- B1 N1 (space group F-43m), complex of carbon replacing nitrogen and a missing boron atom, charge -1, spin 1/2, about Cs symmetry, nucleus: B with 4 N at 1.52 to 1.59 Å, 1.52 Å from the atom with the most spin, mean of 2 alike, the higher in isotropic coupling's size of 2 such: r2SCAN on HSE06 geometries (remark: in a test radical the isotropic part was over 25% off the all-electron value) a_iso(¹¹B) -14.8 MHz, axial part b of the boron-11 hyperfine tensor (where A∥ = a + 2b) 1.79 MHz